| Compound | Symmetry | Case | Theory | Result |
|---|---|---|---|---|
| ZnRhTe | F-43m | -2.4% biaxial strain in the (110) plane | r2SCAN | density of states within about 0.2 eV of the Fermi level 0.437 states/eV per atom; mean Fermi velocity 6.407 10⁵ m/s; energy relative to the unstrained cell 8.980 meV/atom; mean in-plane stress, positive in tension -3.130 GPa |
| monoclinic Al2Ga2In2SeTe5 | Cm, No. 8 | uniaxial strain ∥ [010]: +3% | MACE-MPA-0+D3(BJ) (machine-learned potential) | energy relative to the unstrained cell 4.094 meV/atom; uniaxial stress, positive in tension 1.375 GPa |
| cubic carbon diselenide | Pa-3, No. 205 | - | r2SCAN+rVV10 | volume 29 Å³/atom |
| RuAg2Cu3 | P3m1 | -1.2% biaxial strain in the (0001) plane | r2SCAN | density of states within about 0.2 eV of the Fermi level 0.477 states/eV per atom; spin polarisation near the Fermi level 0.01 % |
| tetragonal Mn5WZr4 | P4/mmm, No. 123 | - | PBEsol | lowest optical phonon at the zone centre (negative if imaginary) 42.31 cm⁻¹ |
| tetragonal NiSiSm | I41md, No. 109 | - | LDA+U | net moment 1.8 μB/atom |
| monoclinic C8Cr3Hf2Ta3 | P2/m, No. 10 | uniaxial strain ∥ [001]: +4.5% | HISS | calculated band gap 0.0 eV |
| tetragonal Al4CdGa2La | P4/mmm, No. 123 | - | TM | energy of formation -0.2 eV/atom |
| NaHf2N3 | P-3m1 | - | PBEsol | calculated smallest direct gap 2.626 eV |
| rhombohedral Ga3SSe3 | R-3m, No. 166 | - | r2SCAN | density of states within about 0.4 eV of the Fermi level 0.265 states/eV per atom; shear modulus (Hill average) 23.57 GPa; Young's modulus (Hill average) 63.40 GPa; elastic constant C11 103.8 GPa; elastic constant C12 48.58 GPa; elastic constant C13 47.48 GPa |
| orthorhombic CoGe3Pd2Ta3 | Amm2, No. 38 | - | PBEsol | energy of formation -0.4 eV/atom |
| hexagonal AgNiS2 | P63/mmc, No. 194 | +2.25% isotropic strain within the (0001) plane | rMS-RPBEl | reflectance at 589 nm 51.75 %; refractive index at 589 nm 3.170; extinction coefficient at 589 nm 2.982; refractive index at 193 nm 1.273; extinction coefficient at 193 nm 0.980 |